First-principles data

When Nb8W2Mo (#12) is calculated with DFT-r2SCAN, the unscreened plasma energy of free electrons is 6.28 eV, the least unscreened plasma energy over polarisations is 6.14 eV, the lowest plasmon is 11.54 eV, the plasmonic quality −ε1/ε2 at 633 nm is 0.16, the sunlight absorbed by an opaque piece is 32 % and the daylight through a 10 nm film is 18 %. We ran DFT-r2SCAN on Zr12RhIn3 (#123) and found that its unscreened plasma energy of free electrons is 2.54 eV, its least unscreened plasma energy over polarisations is 2.02 eV, its lowest plasmon is 15.13 eV, its plasmonic quality −ε1/ε2 at 633 nm is 0.23, its sunlight absorbed by an opaque piece is 36 % and its daylight through a 10 nm film is 22 %. We ran DFT-r2SCAN on Mg7Ag2 (P-3m1) and found that its unscreened plasma energy of free electrons is 6.43 eV, its least unscreened plasma energy over polarisations is 5.70 eV, its lowest plasmon is 10.05 eV, its plasmonic quality −ε1/ε2 at 633 nm is 1.7, its sunlight absorbed by an opaque piece is 17 % and its daylight through a 10 nm film is 19 %. We ran DFT-r2SCAN on LuThPt2 (Amm2) and found that its unscreened plasma energy of free electrons is 4.50 eV, its least unscreened plasma energy over polarisations is 3.69 eV, its lowest plasmon is 13.65 eV, its plasmonic quality −ε1/ε2 at 633 nm is 0.15, its sunlight absorbed by an opaque piece is 43 % and its daylight through a 10 nm film is 38 %. We ran DFT-r2SCAN on Sc3HfAl8 (#156) and found that its unscreened plasma energy of free electrons is 3.18 eV, its least unscreened plasma energy over polarisations is 2.80 eV, its lowest plasmon is 15.39 eV, its sunlight absorbed by an opaque piece is 41 %, its daylight through a 10 nm film is 17 % and its width of hyperbolic range is 0.00 eV. When Mg4ZrPt15 (#123) is calculated with DFT-r2SCAN, the unscreened plasma energy of free electrons is 4.74 eV, the least unscreened plasma energy over polarisations is 3.70 eV, the lowest plasmon is 20.98 eV, the sunlight absorbed by an opaque piece is 35 %, the daylight through a 10 nm film is 14 % and the width of hyperbolic range is 0.00 eV. When TaAu (#129) is calculated with DFT-r2SCAN, the unscreened plasma energy of free electrons is 6.49 eV, the least unscreened plasma energy over polarisations is 5.14 eV, the lowest plasmon is 13.79 eV, the sunlight absorbed by an opaque piece is 37 %, the daylight through a 10 nm film is 17 % and the width of hyperbolic range is 0.00 eV. When Nb4C2BiAs (#187) is calculated with DFT-r2SCAN, the unscreened plasma energy of free electrons is 4.38 eV, the lowest plasmon is 20.38 eV, the plasmonic quality −ε1/ε2 at 633 nm is 0.01, the sunlight absorbed by an opaque piece is 41 %, the daylight through a 10 nm film is 21 % and the width of hyperbolic range is 0.00 eV. We ran DFT-r2SCAN on Sr2Au5Al3 (Ibam) and found that its unscreened plasma energy of free electrons is 3.97 eV, its least unscreened plasma energy over polarisations is 3.65 eV, its lowest plasmon is 8.65 eV, its plasmonic quality −ε1/ε2 at 633 nm is 0.93, its sunlight absorbed by an opaque piece is 27 % and its daylight through a 10 nm film is 32 %. We ran DFT-r2SCAN on SrCu4Al8 (#139) and found that its unscreened plasma energy of free electrons is 4.66 eV, its least unscreened plasma energy over polarisations is 4.60 eV, its lowest plasmon is 15.33 eV, its plasmonic quality −ε1/ε2 at 633 nm is 0.15, its sunlight absorbed by an opaque piece is 32 % and its daylight through a 10 nm film is 11 %. We ran DFT-r2SCAN on HfRhIrGa (I-4m2) and found that its unscreened plasma energy of free electrons is 5.26 eV, its least unscreened plasma energy over polarisations is 2.07 eV, its lowest plasmon is 15.55 eV, its sunlight absorbed by an opaque piece is 44 %, its daylight through a 10 nm film is 22 % and its width of hyperbolic range is 1.36 eV. When YCuAl (#189) is calculated with DFT-r2SCAN, the unscreened plasma energy of free electrons is 3.85 eV, the least unscreened plasma energy over polarisations is 3.55 eV, the lowest plasmon is 14.04 eV, the plasmonic quality −ε1/ε2 at 633 nm is 0.04, the sunlight absorbed by an opaque piece is 43 % and the daylight through a 10 nm film is 26 %.